Computed values

Q: What does SG4 give for MoPt2-type VPt2 in Immm (-0.75% biaxial strain in the (010) plane) (remark: without LO-TO splitting)?
A: The maximum zone-center phonon frequency (no LO-TO splitting) is 240 1/cm.

Task: estimate the LDA result for Pb3CdSe2Te2 in R3m (remark: without LO-TO splitting).
Answer: maximum zone-center phonon frequency (no LO-TO splitting) 143 1/cm

Task: estimate the PBEsol result for Cd$_5$ZnNi$_4$Pd$_2$ in I4/mmm, No. 139 (pressure: 6 GPa) (remark: without LO-TO splitting).
Answer: maximum zone-center phonon frequency (no LO-TO splitting) 254 1/cm

Task: estimate the r2SCAN result for Zn$_3$CdS$_3$Te in Cm, No. 8 (ε_[100] = +3%, uniaxial) (remark: without LO-TO splitting).
Answer: maximum zone-center phonon frequency (no LO-TO splitting) 299 1/cm

Task: estimate the PET-OMAD-S (machine-learned potential) result for Ge2Si3C3 in P3m1 (+3% shear strain between [11-20] and [1-100]) (remark: without LO-TO splitting).
Answer: maximum zone-center phonon frequency (no LO-TO splitting) 797 1/cm

Q: What does r2SCAN give for Li$_2$Na$_2$Cs$_4$TeSe$_3$ in Fmm2, No. 42 (pressure: 1.5 GPa) (remark: without LO-TO splitting)?
A: The maximum zone-center phonon frequency (no LO-TO splitting) is 304 1/cm.

Task: estimate the r2SCAN result for CaCu2As2 in P-3m1 (on the lattice of CaMn2As2) (remark: without LO-TO splitting).
Answer: maximum zone-center phonon frequency (no LO-TO splitting) 175 1/cm

Task: estimate the r2SCAN result for Sc$_4$S$_4$TeSe in C2/m, No. 12 (remark: without LO-TO splitting).
Answer: maximum zone-center phonon frequency (no LO-TO splitting) 338 1/cm

Task: estimate the MACE-MPA-0 (machine-learned potential) result for LiNaSe in R$\bar{3}$m, No. 166 (remark: without LO-TO splitting).
Answer: maximum zone-center phonon frequency (no LO-TO splitting) 383 1/cm

Task: estimate the PET-MAD-S 1.6 (machine-learned potential) result for Li2PbGeS3Se in Cm (remark: without LO-TO splitting).
Answer: maximum zone-center phonon frequency (no LO-TO splitting) 375 1/cm

Q: What does r2SCAN give for NbNi5 in Cmmm (remark: without LO-TO splitting)?
A: The maximum zone-center phonon frequency (no LO-TO splitting) is 271 1/cm.

Task: estimate the r2SCAN+D3(BJ) result for ZrHfS$_2$Te$_2$ in Cm, No. 8 ((100) plane strained biaxially by +1%) (remark: without LO-TO splitting).
Answer: maximum zone-center phonon frequency (no LO-TO splitting) 303 1/cm

Task: estimate the PET-OMAD-S (machine-learned potential) result for InRhHf$_4$ in P4/mmm, No. 123 ((001) plane strained biaxially by -1.2%) (remark: without LO-TO splitting).
Answer: maximum zone-center phonon frequency (no LO-TO splitting) 156 1/cm

Q: What does r2SCAN give for La2Ir2Ni in Immm (+3% biaxial strain in the (001) plane) (remark: without LO-TO splitting)?
A: The maximum zone-center phonon frequency (no LO-TO splitting) is 193 1/cm.

Task: estimate the HISS result for titanium monosulfide in P6$_3$/mmc, No. 194 (-2.4% (10$\bar{1}$0) biaxial strain, out-of-plane dimension fixed) (remark: without LO-TO splitting).
Answer: maximum zone-center phonon frequency (no LO-TO splitting) 397 1/cm

Q: What does PET-MAD-S 1.6 (machine-learned potential) give for Ti4GaGe in P-6m2 (remark: without LO-TO splitting)?
A: The maximum zone-center phonon frequency (no LO-TO splitting) is 284 1/cm.

Task: estimate the PET-MAD-S 1.6 (machine-learned potential) result for Na$_2$RbAs in Fm$\bar{3}$m, No. 225 (remark: without LO-TO splitting).
Answer: maximum zone-center phonon frequency (no LO-TO splitting) 152 1/cm

Task: estimate the PET-OMat-S (machine-learned potential) result for Al$_5$Cu in P$\bar{3}$m1, No. 164 (remark: without LO-TO splitting).
Answer: maximum zone-center phonon frequency (no LO-TO splitting) 322 1/cm

Q: What does r2SCAN give for AlMnSi in I4mm, No. 107 (remark: without LO-TO splitting)?
A: The maximum zone-center phonon frequency (no LO-TO splitting) is 512 1/cm.

Q: What does Stillinger-Weber (force field) give for ZnCd$_4$Se$_5$ in I$\bar{4}$m2, No. 119 (remark: without LO-TO splitting)?
A: The maximum zone-center phonon frequency (no LO-TO splitting) is 306 1/cm.

Task: estimate the r2SCAN+rVV10 result for SnGeO$_2$ in P4mm, No. 99 ((001) plane strained biaxially by -4.5%) (remark: without LO-TO splitting).
Answer: maximum zone-center phonon frequency (no LO-TO splitting) 586 1/cm

Q: What does PBEsol give for BiCdAg in C2/m, No. 12 (in the AgZnBi lattice) (remark: without LO-TO splitting)?
A: The maximum zone-center phonon frequency (no LO-TO splitting) is 190 1/cm.

Task: estimate the SevenNet-l3i5 (machine-learned potential) result for ZrNi2Si2 in I4/mmm (+1.2% biaxial strain in the (001) plane) (remark: without LO-TO splitting).
Answer: maximum zone-center phonon frequency (no LO-TO splitting) 480 1/cm

Q: What does rev-vdW-DF2 give for AlBN2 in Pm (at 10 GPa) (remark: without LO-TO splitting)?
A: The maximum zone-center phonon frequency (no LO-TO splitting) is 960 1/cm.